1. EuFe2Si2 [I4/mmm], (101) surface, 7.3 Å film: HSE06 work function φ 4.5 eV
2. Ti₅Ru₃, thin (110)-oriented layer, about 9 Å thick, with Mn for the outermost Ru: SOGGA work function φ 4.4 eV
3. PtPd5 [C2/m], (010) surface, 8.2 Å film: r2SCAN work function φ 4.8 eV
4. TaRh₆Pt₅ [Cmmm, No. 65], (010) surface, 17.4 Å film: r2SCAN+SOC work function φ 5.2 eV
5. ZrTa₂Si₂ [P4/mbm, No. 127], (101) surface, 9.3 Å film: HSE06 work function φ 3.7 eV
6. Ca₂PtP, thin (010)-oriented layer, about 9 Å thick (on the ordered crystal's own axes), with Ba for the outermost Ca: optB88-vdW work function φ 2.8 eV
7. Sc3Co2Zn [P4/mmm], (101) surface, 5.9 Å film: MGGAC work function φ 3.6 eV
8. MnCo4 [I4/m], (101) surface, 8.7 Å film: r2SCAN work function φ 4.4 eV
9. U₂SbN₂ [I4/mmm, No. 139], (101) surface, 7.3 Å film: r2SCAN work function φ 2.6 eV
10. SnMoS₃Se [C2/m, No. 12], 2D form, 2 layers: HSE06 work function φ 6.1 eV
11. TiV₂N [P4/nmm, No. 129], (100) surface, 9.0 Å film: HSE06 work function φ 3.4 eV
12. Cu₂MoBr₆, Cl_Br center in a sheet, 1 in 24: PBEsol work function φ 5.5 eV